Calculated properties

a-Al2O3 slab with 7.2 surface OH per nm², MoCl5 adsorbed on a full inhibitor layer of trichloro(propyl)silane (bound by Si(nPr)Cl3 + H* → SiC3H7Cl2* + HCl; 2.7 per nm²), supercell area of 1.11 nm² | HSE06-D3(BJ)//r2SCAN+rVV10 (remark: not checked against measurements; one patch of a glass that a learned potential made; the slab has a lower form) | molecular adsorption energy (negative if bound): -1.05 eV
gas-phase reaction Al(CH3)3 → Al(CH2)(CH3) + CH4 | ωB97M(2)//PBE0-D3(BJ) (remark: not checked against measurements) | enthalpy change for the reaction at 298 K: 259.2 kJ/mol
Ruddlesden-Popper Sr3Ti2O7 with 4 Ca for Sr in 2 formula units, lowest arrangement found, stress-free, space group Cmc21, the ideal Ruddlesden-Popper cell's axes a ≤ b | r2SCAN+rVV10 (remark: not checked against measurements; includes local shifts around the defects) | average polar displacement of Ti along a: 0.033 Å | average polar displacement of Ti along b: 0.033 Å | average polar shift of Ti in the c direction: 0.000 Å
interstitial H in amorphous In-Ga-Zn oxide (In:Ga:Zn = 1:1:4), charge -1, with H bonded to Zn at 1.67 Å, Zn at 1.74 Å, and 2.59 Å from the nearest O | r2SCAN (remark: a learned potential made the glass; this method's wavenumbers just missed their lab check) | highest-frequency H vibrational mode (harmonic): 1473 cm⁻¹ | net Bader charge of H: -0.43 e
gas-phase dissociative ionization e⁻ + SnHMe → SnMe + H⁺ + 2 e⁻ | B2GP-PLYP-D3(BJ)//ωB97X-D3(BJ) (remark: not checked against measurements) | Eth (thermochemical, 0 K): 16.08 eV
reaction Co(CO)4* → Co(CO)3* + CO* on Si-terminated CoSi2(111) precovered with 3.6 CO per nm², A = 1.12 nm² | harmonic transition-state theory on rev-vdW-DF2 (remark: this method missed its lab check on clean surfaces' barriers; the barrier may be far too high, as the top wasn't joined to the reactant; no saddle, as the path falls straight to the products; may be too fast, as any rise to the separated fragments isn't counted) | log10 kf(200 °C) in s⁻¹: 10.0 | log10 kf(300 °C) in s⁻¹: 10.5 | log10 kf(400 °C) in s⁻¹: 10.9 | log₁₀ of the reaction probability per gas-surface collision at 300 °C, without blocking by the layer: 0.0
BO adsorbed on Al-terminated θ-CuAl2(001) | rev-vdW-DF2 (remark: this method missed its lab check) | ΔE_form with BH3, H2O and H2 gases as the energy reference: -1.77 eV
BN in F-43m, vacancy of B next to interstitial H, in its lowest form at each charge | HSE06 (remark: not checked against measurements) | V_rel (q = -2, EF = VBM): 2.9 Å^3 | relaxation volume of the defect with charge -2, electron chemical potential at the CBM: 1.8 Å^3 | gradient of formation energy against tensile biaxial strain, (001) plane, charge -2, p-type limit (EF at VBM): -114 meV/% | strain sensitivity of the defect formation energy under [110] uniaxial tensile stress, signed minimum over orientations (q = -2, Fermi level at VBM): -78 meV/% | maximum strain derivative of the defect formation energy over orientations, uniaxial tension along [110], charge state -2, Fermi level at the VBM: -38 meV/%
amorphous mixed oxide of indium, gallium and zinc in the atomic proportions 2:1:1, O atom (bonded to 4 In at 2.08 to 2.26 Å), sample 3, generated by quenching, no defect introduced | HSE06 on r2SCAN geometries (remark: such values missed their lab check; a learned potential made the glass; the sign means little, as η is near 1) | ¹⁷O C_Q: 2.42 MHz
gas-phase dissociative electron attachment e⁻ + InMe(hfac) → In(hfac) + CH3⁻, hfac: hexafluoroacetylacetonato | r2SCAN-D4//ωB97X-D3(BJ) (remark: not checked against measurements) | Eth (thermochemical, 0 K): 0.79 eV
CHCCHCHCCHC on Ru(10-11) | rev-vdW-DF2 | shortest C-Ru distance (adsorbate C, surface Ru): 2.07 Å | maximum C-C bond length within the adsorbate: 1.46 Å
amorphous-phase Hf2Si2O5N2, reaction Si-O + H2O → Si-OH + H-O of one molecule with one Si-O bond, pre-reactive complex, one typical scissile bond (1.59 Å), attack at Si bearing 3 O and 1 N, leaving-group O attached to 2 Si, angle at O of 171° | r2SCAN+rVV10 (remark: a learned potential made the glass; other bonds change too) | net Bader charge of the silicon atom under attack: 3.22 e | QTAIM charge of the leaving O atom: -1.65 e | Bader charge q of the O from the incoming molecule: -1.34 e | Bader charge q(H) of the transferred atom: 0.67 e
isolated neutral Al–Ti atom pair, lowest-lying state found, measured from the free-atom dissociation limit | scalar-relativistic CCSD(T) (remark: not checked against measurements; less sure, as one determinant describes the pair poorly) | energy relative to the separated atoms at R = 0.8 Å: 165.3 eV | energy relative to the separated atoms at R = 1.1 Å: 46.30 eV
pristine W(110), reaction CH3O3S* + H2 → MeSO3H + H* at a full inhibitor layer of methanesulfonic acid (bound by MeSO3H → CH3SO3* + ½ H2; 6.1 per nm²), supercell area of 1.48 nm² | optB88-vdW//r2SCAN+rVV10 (remark: r2SCAN+rVV10 missed its lab check on layers' densities and losses; a higher saddle may lie on the way) | Ea from the adsorbed state: 1.15 eV | transition-state energy relative to the separated reactants: 1.05 eV
calcium difluoride in Fm-3m, decohesion between adjacent (110) planes, fluorite structure, cleaved between atomic layers 1.92 Å apart, both surfaces terminated by Ca and F | PBEsol on rescaled r2SCAN geometries (remark: not checked against measurements) | Griffith work of fracture after relaxation in a 1×1 in-plane cell (both fracture surfaces together): 1.306 J/m² | unrelaxed work of separation (both surfaces combined): 1.567 J/m² | critical stress σc for rigid cleavage, estimated at the r²SCAN peak-stress opening: 11.2 GPa
single Cu atom on freestanding 1H-MoS2 monolayer with two adjacent S vacancies in the top S layer, relaxed adsorption geometry, approach from above, periodic sheet of 79 atoms | r2SCAN+rVV10 | highest occupied level relative to vacuum on the atom side: -5.24 eV | lowest unoccupied level relative to vacuum on the atom side: -4.87 eV